Simulation summary

gaseous LaH(OEt)2, name: diethoxohydridolanthanum / binary-encounter-Bethe (BEB) theory on G0W0 levels//ωB97X-D3(BJ) (remark: not checked against measurements) / σ_ion (total, electron impact, 10 eV) 0.608 Å² / σ_ion (total, electron impact, 12 eV) 2.00 Å² / σ_ion (total, electron impact, 15 eV) 4.53 Å² / σ_ion (total, electron impact, 20 eV) 9.34 Å² / σ_ion (total, electron impact, 30 eV) 16.0 Å² / σ_ion (total, electron impact, 50 eV) 21.5 Å²
gaseous S(NMe2)2, name: bis(dimethylamido)sulfur / binary-encounter-Bethe (BEB) theory on G0W0 levels//ωB97X-D3(BJ) (remark: not checked against measurements) / σ_ion (total, electron impact, 10 eV) 0.575 Å² / σ_ion (total, electron impact, 12 eV) 1.56 Å² / σ_ion (total, electron impact, 15 eV) 3.50 Å² / σ_ion (total, electron impact, 20 eV) 8.06 Å² / σ_ion (total, electron impact, 30 eV) 14.7 Å² / σ_ion (total, electron impact, 50 eV) 20.0 Å²
gaseous Ir(thd)(CO)2, name: dicarbonyl(2,2,6,6-tetramethyl-3,5-heptanedionato)iridium / binary-encounter-Bethe (BEB) theory on G0W0 levels//ωB97X-D3(BJ) (remark: not checked against measurements) / σ_ion (total, electron impact, 10 eV) 0.735 Å² / σ_ion (total, electron impact, 12 eV) 2.21 Å² / σ_ion (total, electron impact, 15 eV) 6.22 Å² / σ_ion (total, electron impact, 20 eV) 15.7 Å² / σ_ion (total, electron impact, 30 eV) 30.1 Å² / σ_ion (total, electron impact, 50 eV) 42.3 Å²
gaseous MgCp(iPr), name: (cyclopentadienyl)(isopropyl)magnesium / binary-encounter-Bethe (BEB) theory on Hartree-Fock orbitals with an ωB97M-V threshold (remark: not checked against measurements) / σ_ion (total, electron impact, 10 eV) 0.881 Å² / σ_ion (total, electron impact, 12 eV) 2.12 Å² / σ_ion (total, electron impact, 15 eV) 4.30 Å² / σ_ion (total, electron impact, 20 eV) 9.07 Å² / σ_ion (total, electron impact, 30 eV) 15.9 Å² / σ_ion (total, electron impact, 50 eV) 21.2 Å²